Simulation summary

## Ru(0001), with a quarter layer of O in hcp hollows (2×2), Si atom (in ClHSi; bonded to H and Cl, and to O and 2 Ru of the surface) of reacted SiH3Cl (split into ClHSi (on O and Ru) and 2 × H (on Ru)), coverage 0.99 per nm²
RPBE ΔSCF on r2SCAN+rVV10 geometries results
remark: its lab check passed, but had no case like this; other products may be lower
Si 2p3/2 core-level binding energy (CLBE, Fermi-level reference, aligned to one measured peak): 100.32 eV

## alpha-Al₂O₃ (R3̄c, no. 167), magnesium incorporated on the aluminum sublattice neighboring hydrogen in an interstitial position (Mg(Al)–Hᵢ), charge -1, spin 1/2, about C3 symmetry, nucleus: O with 4 Al at 1.88 to 1.99 Å and 1 H at 2.03 Å, 2.03 Å from the atom with the most spin, mean of 3 alike
HSE06 results
remark: this charge is never the stable one
smallest-magnitude principal value of the ¹⁷O hyperfine tensor: -30.7 MHz
¹⁷O A-tensor eigenvalue of intermediate magnitude: -30.8 MHz
principal component of A(¹⁷O) with the largest absolute value: -60.6 MHz
A_iso^core(¹⁷O): 7.42 MHz

## CH₃CH₂CH₃(ads) → CH₃CH₂CH₂(ads) + H(ads) on RhAl(110) with mixed Al/Rh termination
harmonic transition-state theory on rev-vdW-DF2 results
remark: this method missed its lab check on barriers
base-10 logarithm of the forward reaction rate constant in s⁻¹ at 200 °C: 4.6
base-10 logarithm of the forward reaction rate constant in s⁻¹ at 300 °C: 5.9
base-10 logarithm of the forward reaction rate constant in s⁻¹ at 400 °C: 6.8
base-10 logarithm of the per-site reverse rate constant in s⁻¹ at 300 °C and unit coverages: 8.3
base-10 logarithm of the reactive sticking coefficient at 300 °C: -6.2

## Si(111) with one H on each top Si atom, etch step (*Si)SiCl3 → *SiCl + SiCl2(g) (SiCl2 leaving), periodic surface cell, 1.15 nm² in area
r2SCAN+rVV10 results
remark: this method missed its lab check on barriers
barrier height: 1.92 eV
energy barrier of the back reaction from the adsorbed products: 0.20 eV
overall barrier including desorption (largest rise from any state to a later one): 2.00 eV